First-principles data

formula	space group	method	result
Ti3TaRu4	P4/mmm	PET-OMat-S (machine-learned potential)	Hill-averaged shear modulus GH 96.45 GPa; E_Hill 251.7 GPa; C11 361.0 GPa; C12 126.8 GPa; C13 149.6 GPa; C33 361.9 GPa
LuGa2AlO6	R-3	WC	electron band mass 0.33 m_0